DFT results

With r²SCAN with HSE06 band edges, we obtain for fluorine incorporated on the sulfur sublattice (F_S) in olivine-type MgAl2S4 (crystallographic site 8d, x/a = 0.16, y/b = 0.5, z/c = 0.24) a number of singly occupied orbitals in the +1 charge state of 0.00, a number of singly occupied orbitals in the 0 charge state of 1 and a number of singly occupied orbitals in the -1 charge state of 0.00.